With r2SCAN, we obtain for Cr(Hf) in HfZrO4 (hafnium zirconium oxide) (No. 2) (ordered phase of the alloy) a d_NN(Cr–O) at q = +2 of 1.67 angstrom, a displacement of Cr from the lattice site in charge state +2 of 0.26 angstrom, a d_NN(Cr–O) at q = -1 of 1.92 angstrom, a displacement of Cr from the lattice site in charge state -1 of 0.26 angstrom, a d_NN(Cr–O) at q = -2 of 1.95 angstrom and a displacement of Cr from the lattice site in charge state -2 of 0.54 angstrom.
With HSE06, we obtain for interstitial Cr in HfO2 (Pca21) a d_NN(Cr–O) at q = +5 of 1.72 angstrom, a d_NN(Cr–O) at q = +4 of 1.84 angstrom, a d_NN(Cr–O) at q = +3 of 1.89 angstrom, a d_NN(Cr–O) at q = +2 of 1.92 angstrom, a d_NN(Cr–O) at q = +1 of 1.95 angstrom and a d_NN(Cr–O) at q = 0 of 1.95 angstrom.
With HSE06, we obtain for Cr(Ti) in rhombohedral BaTiO3 (remark: this charge state isn't settled) a d_NN(Cr–O) at q = -1 of 2.00 angstrom and a displacement of Cr from the lattice site in charge state -1 of 0.12 angstrom.
With r2SCAN, we obtain for Cr(i) in t-ZrO2 (remark: this charge state isn't settled) a d_NN(Cr–O) at q = +6 of 1.71 angstrom, a d_NN(Cr–O) at q = +5 of 1.79 angstrom, a d_NN(Cr–O) at q = +2 of 1.94 angstrom, a d_NN(Cr–O) at q = +1 of 2.01 angstrom and a d_NN(Cr–O) at q = 0 of 2.02 angstrom.
With r2SCAN, we obtain for Cr(Si) in α-quartz SiO2 (No. 154) a d_NN(Cr–O) at q = +2 of 1.64 angstrom, a displacement of Cr from the lattice site in charge state +2 of 0.00 angstrom, a d_NN(Cr–O) at q = -1 of 1.85 angstrom, a displacement of Cr from the lattice site in charge state -1 of 0.21 angstrom, a d_NN(Cr–O) at q = -2 of 1.97 angstrom and a displacement of Cr from the lattice site in charge state -2 of 0.18 angstrom.
Calculations on Cr(Te) in α-TeO2 with HSE06 yield a d_NN(Cr–O) at q = -1 of 1.82 angstrom, a displacement of Cr from the lattice site in charge state -1 of 0.25 angstrom, a d_NN(Cr–O) at q = -2 of 2.00 angstrom and a displacement of Cr from the lattice site in charge state -2 of 0.36 angstrom.
Calculations on Cr(Nb) in ζ-Nb2O5 with DD-RSH-CAM yield a d_NN(Cr–O) at q = -2 of 1.92 angstrom, a displacement of Cr from the lattice site in charge state -2 of 0.19 angstrom, a d_NN(Cr–O) at q = -3 of 1.97 angstrom and a displacement of Cr from the lattice site in charge state -3 of 0.15 angstrom.
Calculations on Cr(i) in Cu2O (copper oxide) (No. 224) with DD-RSH-CAM (remark: this charge state isn't settled) yield a d_NN(Cr–O) at q = +4 of 1.95 angstrom and a d_NN(Cr–O) at q = 0 of 1.95 angstrom.